Computed values

Task: estimate the TASK on r2SCAN geometries result for SnO2 (P42/mnm) with Ti on 4.17% of the Sn sites (1.1×10²¹ cm⁻³) (periodic array of neutral dopants, at the undoped r2SCAN lattice, no spin-orbit coupling) (remark: not checked against measurements).
Answer: mean energy of the second-lowest Ti d level in the conduction band (above the valence band edge) 3.86 eV, bottom of the second-lowest Ti d level in the conduction band (above the valence band edge) 3.79 eV, top of the second-lowest Ti d level in the conduction band (above the valence band edge) 3.90 eV, filling of the second-lowest Ti d level in the conduction band 0.0 % and share on Ti of the second-lowest Ti d level in the conduction band 85 %

Task: estimate the HSE06 on r2SCAN geometries result for In<sub>2</sub>O<sub>3</sub> (cubic, Ia-3) with a substitutional Ti content of 9.5×10²⁰/cm³ (3.12% of In lattice sites) (periodic array of neutral dopants, site beside 6 O, at the undoped r2SCAN lattice, site symmetry 2, no spin-orbit coupling) (remark: not checked against measurements; another form is close in energy, and other methods may prefer it).
Answer: mean energy of the second-lowest Ti d level in the conduction band (above the valence band edge) 5.29 eV, bottom of the second-lowest Ti d level in the conduction band (above the valence band edge) 5.27 eV, top of the second-lowest Ti d level in the conduction band (above the valence band edge) 5.31 eV, filling of the second-lowest Ti d level in the conduction band 0.0 % and share on Ti of the second-lowest Ti d level in the conduction band 43 %

Q: What does TASK on r2SCAN geometries give for Ti-substituted In<sub>2</sub>O<sub>3</sub> (Ia-3, 6.25% of the In sublattice, dopant concentration 1.9×10²¹ cm⁻³) (periodic array of neutral dopants, site beside 6 O, at the undoped r2SCAN lattice, site symmetry 2, no spin-orbit coupling) (remark: not checked against measurements; another form is close in energy, and other methods may prefer it; dopant states pin the Fermi level, so the carrier count is an estimate)?
A: The mean energy of the second-lowest Ti d level in the conduction band (above the valence band edge) is 4.48 eV, the bottom of the second-lowest Ti d level in the conduction band (above the valence band edge) is 4.23 eV, the top of the second-lowest Ti d level in the conduction band (above the valence band edge) is 5.08 eV, the filling of the second-lowest Ti d level in the conduction band is 0.0 % and the share on Ti of the second-lowest Ti d level in the conduction band is 76 %.

Task: estimate the LAK on r2SCAN geometries result for SnO2 (P42/mnm) with Ti on 2.08% of the Sn sites (5.7×10²⁰ cm⁻³) (periodic array of neutral dopants, at the undoped r2SCAN lattice, no spin-orbit coupling) (remark: not checked against measurements).
Answer: mean energy of the second-lowest Ti d level in the conduction band (above the valence band edge) 3.65 eV, bottom of the second-lowest Ti d level in the conduction band (above the valence band edge) 3.57 eV, top of the second-lowest Ti d level in the conduction band (above the valence band edge) 3.75 eV, filling of the second-lowest Ti d level in the conduction band 0.0 % and share on Ti of the second-lowest Ti d level in the conduction band 73 %